Crystal	Space group	System	Method	Remark	Surface energy [J/m²]
(112̄0)-oriented AgCo₃Cu₃ surface	R3m	5.1 Å slab	DFT (LDA)	doubtful: it includes the strain energy of another functional's geometry	2.45
LiCN	Pnma	(110) surface, 10.1 Å film	PBEsol+D3	doubtful: it includes the strain energy of another functional's geometry	0.27